First-principles data

formula; symmetry; case; theory; remark; result
Rb2BaCd2Se3S; Cm; -; AK13; doubtful; directional harmonic mean hole mass ⟨1/mh*⟩⁻¹ 1.613 m_e
PH4I; P4/nmm; Mo substituting for P, 1 in 8; HSE06+D3(BJ); -; "computed widest gap in the density of states around EF 2.645 eV; computed gap between the highest occupied and lowest unoccupied levels 2.645 eV; M_tot per cell 1 μB; largest atomic spin magnetic moment 0.989 μB"
Pd-Sn compound Pd5Sn2; C2/c, #15; Bi_Sn defect, 1 in 8; r²SCAN+SOC; doubtful: it includes the strain energy of another functional's geometry; energy of substitution 1.07 eV
BeZnSn2As4 (beryllium zinc tin arsenide); I-4, #82; (1 0 0) surface, 8.6 Å film; HISS+SOC; -; VBM depth below vacuum 5.24 eV